[LDA] C in R-3m, -1% uniaxial strain along [11-20]: strain energy = 2.814 meV atom⁻¹, uniaxial stress σ (positive in tension) = -10.56 GPa
[vdW-DF-C09] MgGeN₂ in R3̄m, (0001)-plane biaxial strain: +1%: strain energy = 3.207 meV atom⁻¹, avg. in-plane stress (+ = tension) = 5.122 GPa
[PET-OMat-S (machine-learned potential)] LaOBiS₂, free-standing 2D crystal, biaxially strained in plane by +0.8%: strain energy = 1.439 meV atom⁻¹, mean normal membrane stress (tension positive) = 1.732 N/m
[LDA] tin platinum selenide (SnPtSe₄), free-standing 2D crystal, +2.4% in-plane uniaxial strain perpendicular to the shortest lattice vector: strain energy = 4.551 meV atom⁻¹, 2D uniaxial stress σ (positive in tension) = 1.617 N/m
[PBE+D3(BJ)] titanium aluminum iodide (Ti₅AlI₂) in I4/mmm, -2% axial strain in the [001] direction: strain energy = 1.626 meV atom⁻¹, uniaxial stress σ (positive in tension) = -1.033 GPa
[r²SCAN+D3(BJ)] Hg2ClI in I4mm, +3% uniaxial strain along [110]: strain energy = 2.213 meV atom⁻¹, uniaxial stress σ (positive in tension) = 0.768 GPa
[MACE-MPA-0 (machine-learned potential)] zirconium aluminum carbide (Zr₂Al₃C₄) in P6₃/mmc, +1% axial strain in the [112̄0] direction: strain energy = 1.255 meV atom⁻¹, uniaxial stress σ (positive in tension) = 3.287 GPa
[MACE-MPA-0 (machine-learned potential)] strontium ruthenium tin oxide (Sr₃Ru₂SnO₉) in Cmmm, (001)-plane biaxial strain: +0.75%: strain energy = 1.125 meV atom⁻¹, avg. in-plane stress (+ = tension) = 1.812 GPa
[LDA] cotunnite HfO2 in Pnma, -2% biaxial strain in the (010) plane: strain energy = 13.12 meV atom⁻¹, avg. in-plane stress (+ = tension) = -11.32 GPa
[PET-OMAD-S (machine-learned potential)] Cd₆SeSTe₄ in P3, +1.2% axial strain in the [11̄00] direction: strain energy = 0.556 meV atom⁻¹, uniaxial stress σ (positive in tension) = 0.467 GPa
[SevenNet-0 (machine-learned potential)] cadmium magnesium gallium oxide (CdMgGa₄O₈) in F4̄3m, (001)-plane biaxial strain: +1%: strain energy = 1.013 meV atom⁻¹, avg. in-plane stress (+ = tension) = 1.408 GPa
[PET-MAD-S 1.6+D3(BJ) (machine-learned potential)] hafnium platinum sulfide (HfPtS₄) in P2/m, (100)-plane biaxial strain: -0.75%: strain energy = 0.946 meV atom⁻¹, avg. in-plane stress (+ = tension) = -0.997 GPa
[PBEsol] lead tin sulfide (Pb₆SnS₇) in R3̄, -1% axial strain in the [112̄0] direction: strain energy = 0.245 meV atom⁻¹, uniaxial stress σ (positive in tension) = -0.414 GPa
[PET-OMat-S (machine-learned potential)] CrTiCN in Pmmm, (001)-plane biaxial strain: -1.2%: strain energy = 4.282 meV atom⁻¹, avg. in-plane stress (+ = tension) = -6.218 GPa
[PBEsol] tin platinum sulfide (SnPtS₄), free-standing 2D crystal, biaxially strained in plane by +1%: strain energy = 2.358 meV atom⁻¹, mean normal membrane stress (tension positive) = 0.982 N/m
[PET-MAD-S 1.6+D3(BJ) (machine-learned potential)] lithium copper zirconium sulfide (LiCuZrS₃) in Cmcm, +2.25% equibiaxial strain in (001), other strain components zero: strain energy = 7.736 meV atom⁻¹, avg. in-plane stress (+ = tension) = 2.926 GPa
[PBE] Ge2NCl, sheet, -1% biaxial strain in its plane: strain energy = 0.763 meV atom⁻¹, mean normal membrane stress (tension positive) = -0.392 N/m
[SevenNet-l3i5 (machine-learned potential)] rutile-type CoF₂, (001)-plane biaxial strain: +0.8%: strain energy = 0.570 meV atom⁻¹, avg. in-plane stress (+ = tension) = 0.928 GPa
[rev-vdW-DF2] lead oxide (PbO) in Pmn2₁, (010)-plane biaxial strain: +0.8%: strain energy = 0.355 meV atom⁻¹, avg. in-plane stress (+ = tension) = 0.556 GPa
[PET-OMat-S (machine-learned potential)] CdMgZn2Se4 in P-42m, +2.4% biaxial strain in the (110) plane: strain energy = 8.561 meV atom⁻¹, avg. in-plane stress (+ = tension) = 2.152 GPa
[MACE-MPA-0+D3(BJ) (machine-learned potential)] Mg₂SSe in P4̄m2, (001)-plane biaxial strain: -1%: strain energy = 0.717 meV atom⁻¹, avg. in-plane stress (+ = tension) = -0.483 GPa
[PBE] scandium indium nitride (ScInN₂) in P4/mmm, +1.2% axial strain in the [110] direction: strain energy = 1.142 meV atom⁻¹, uniaxial stress σ (positive in tension) = 2.672 GPa
[MACE-MPA-0 (machine-learned potential)] In2AlAs2Sb in P3m1, -2.4% biaxial strain in the (0001) plane, other dimensions held: strain energy = 12.31 meV atom⁻¹, avg. in-plane stress (+ = tension) = -2.955 GPa
[PET-MAD-S 1.6 (machine-learned potential)] zirconium titanium nitride (Zr₃TiN₄) in P4/mmm, (001)-plane biaxial strain: -0.75%: strain energy = 2.316 meV atom⁻¹, avg. in-plane stress (+ = tension) = -4.340 GPa
[r2SCAN] cerium hafnium silicide (CeHf₃Si₄) in Pm, -1% axial strain in the [100] direction: strain energy = 1.344 meV atom⁻¹, uniaxial stress σ (positive in tension) = -2.273 GPa
[Stillinger-Weber (force field)] Cd₂STe in P4̄m2, +1.5% equibiaxial strain in (110), other strain components zero: strain energy = 4.592 meV atom⁻¹, avg. in-plane stress (+ = tension) = 1.643 GPa
[PBE+D3(BJ)] titanium molybdenum selenide (TiMoSe₄) in P6̄m2, [0001], [112̄0] shear strain component = +0.75%: strain energy = 0.046 meV atom⁻¹, shear stress τ = 0.101 GPa
[SevenNet-0 (machine-learned potential)] CoNiGeSi in Pmn2₁, +1.2% axial strain in the [010] direction: strain energy = 0.314 meV atom⁻¹, uniaxial stress σ (positive in tension) = 0.613 GPa
[MACE-MPA-0+D3(BJ) (machine-learned potential)] Cs2NaAuCl6 in I4/mmm, +2.4% biaxial strain in the (110) plane, other dimensions held: strain energy = 4.354 meV atom⁻¹, avg. in-plane stress (+ = tension) = 0.859 GPa
[PET-OMat-S (machine-learned potential)] barium lead zirconium oxide (BaPbZr₂O₆) in Amm2, (001)-plane biaxial strain: +2.4%: strain energy = 13.98 meV atom⁻¹, avg. in-plane stress (+ = tension) = 6.091 GPa
[PET-OMat-S (machine-learned potential)] ScGa₂PO₇ in Cm, +0.75% axial strain in the [010] direction: strain energy = 0.232 meV atom⁻¹, uniaxial stress σ (positive in tension) = 0.816 GPa
[PET-OMAD-S+D3(BJ) (machine-learned potential)] tantalum arsenide (TaAs₂) in C2/m, (010)-plane biaxial strain: -0.8%: strain energy = 2.130 meV atom⁻¹, avg. in-plane stress (+ = tension) = -2.514 GPa